DFT results

Q: What does DFT-r2SCAN give for SrYIn$_{2}$ [P4/mmm]?
A: The number of electrons in occupied 4d states per Y atom is 2.0, the band center ε_4d − E$_{F}$ of occupied Y states is -1.84 eV, the number of electrons in occupied 5s states per In atom is 1.4, the band center ε_5s − E$_{F}$ of occupied In states is -5.48 eV, the number of electrons in occupied 5p states per In atom is 2.5 and the band center ε_5p − E$_{F}$ of occupied In states is -1.66 eV.

Task: estimate the DFT-r2SCAN result for Mg$_{2}$RhGa$_{6}$ [P-3m1].
Answer: V/N 17.1 A^3/atom

Task: estimate the DFT-HSE06 result for murchisite (Cr5S6) [P-31c].
Answer: theoretical E$_{g}$ 0.00 eV

Q: What does DFT-r2SCAN give for SmNiSi$_{2}$ [Cmcm]?
A: The 450 nm reflectance is 46 %, the 550 nm reflectance is 49 %, the 633 nm reflectance is 50 % and the 650 nm reflectance is 50 %.

Q: What does DFT-r2SCAN give for SrMnPu$_{2}$N$_{4}$ [Cmcm]?
A: The b-axis hole mass m$_{h}$,b is 4.8 m_e, the m*$_{h}$,∥c is 7.0 m_e and the effective hole mass parallel to a is 13 m_e.

Task: estimate the DFT-r2SCAN result for PdGeSb [P2$_{1}$/c].
Answer: plasma energy ħω_p 2.09 eV, r.m.s. Fermi speed 5.20 ×10⁵ m/s, ρ$_{0}$ × λ 64.7 ×10⁻¹⁶ Ω m², minimum plasma energy ħω_p 1.92 eV, largest principal plasma frequency 2.18 eV and ρ$_{0λ}$ along the best axis 57.5 ×10⁻¹⁶ Ω m²

Q: What does DFT-r2SCAN give for Ca$_{3}$BN$_{3}$ [P4/mmm]?
A: The rigidity modulus is 30.5 GPa, the tensile modulus is 82.1 GPa, the Poisson's ratio ν is 0.34, the ρ is 2.82 g/cm^3, the modulus of hydrostatic compression is 87.6 GPa and the A^U is 5.5.

Q: What does r2SCAN+rVV10 give for Pu$_{2}$SeS$_{2}$ [Immm]?
A: The d$_{NN}$(Pu–S) is 2.78 angstrom and the d$_{NN}$(Pu–Se) is 2.93 angstrom.